Computed values

Compound	Space group	System	Theory	Result
4H-SiC	-	substitutional Os on the Si site (Os_Si), 4H polytype, charge +2, spin 1, on the quasi-cubic site of Si, about C3v symmetry, nucleus: C with 4 Si at 1.88 to 1.89 Å, 4.8 Å from the atom with the most spin, mean of 3 alike	HSE06	A_iso(¹³C) 1.37 MHz; dipolar part of the ¹³C hyperfine interaction, (A∥ − A_iso)/2 0.59 MHz; integrated spin magnetization in the atom's Voronoi volume 0.008 electrons; PAW-sphere p spin population of the atom 0.005 electrons
C	Fd-3m	Ni on C's site, charge 0, spin 1, about C3v symmetry, nucleus: C with 3 C at 1.49 to 1.52 Å and 1 Ni at 1.76 Å, 1.76 Å from the atom with the most spin, mean of 3 alike	DD-PBE0 on HSE06 geometries	A_iso(¹³C) 21.9 MHz; dipolar part of the ¹³C hyperfine interaction, (A∥ − A_iso)/2 16.7 MHz; integrated spin magnetization in the atom's Voronoi volume 0.265 electrons